Al₃Si (P6₃/mmc, hexagonal); TPSS; atomic volume 15.6 Å3/atom
Sn3Ge3N8 (P-6); revPBE; calculated bandgap 0.84 eV
WMoSe3Te (P3m1); r²SCAN+rVV10; a-axis lattice constant 3.366 Å; unit-cell edge length c 13.39 Å
Cu₂CdSnO₄ (C2/m, monoclinic), substitutional Zn on the Cu site, doped with 12.5% zinc; GGA-PBEsol; a-axis lattice constant 11.83 Å; lattice parameter b 3.274 Å; unit-cell edge length c 5.929 Å; average distance from the impurity site to the 2 nearest atoms 1.871 Å; ΔV/V (per-atom volumes) 1.242 %
D03 Fe₃Si, (110) face, t_film = 4.0 Å; GGA-PBEsol; average DOS within approximately ±0.2 eV of the Fermi level 1.089 states/eV per atom; spin polarization near EF -57.21 %; highest spin magnetic moment among all atomic sites 2.719 Bohr magnetons
Al₃PAsSb (Cm, monoclinic), neutral P-on-Sb antisite defect, 36 atoms/cell; GGA-PBEsol; mean outward relaxation of the nearest neighbours around the defect -0.206 Å; largest displacement of a host atom 0.224 Å
Co (Fm-3m), (001) surface, 19.1 Å film; GGA-PBEsol; net magnetic moment μ 1.64 μ_B/atom
MgCoO₂ (Pmn2₁, orthorhombic), (100) face, t_film = 4.9 Å; GGA-PBE (remark: not the ground state); calculated bandgap 0.35 eV